Calculated properties

cubic NbFr2Br6 in Fm-3m, no. 225 by optB86b-vdW (remark: doubtful: it includes the strain energy of another functional's geometry) => ΔEf -1.62 eV atom⁻¹
orthorhombic PtHfSi in Pnma, no. 62, substitutional Fe impurity at the Si site, 1/8 substitution by HSE06 hybrid DFT (remark: doubtful: it includes the strain energy of another functional's geometry) => energy of substitution 2.60 eV
triclinic TiZr3N4 in P-1, no. 2, neutral Zr-on-Ti antisite defect, supercell size: 32 atoms by r2SCAN meta-GGA => mean radial displacement of the defect's first coordination shell (positive outward) 0.047 Å, maximum atomic displacement in the host lattice 0.052 Å
orthorhombic Ga3NPAs (100) surface in Imm2, no. 44, film 3.7 angstroms in thickness by r2SCAN meta-GGA => CBM depth below vacuum 4.12 eV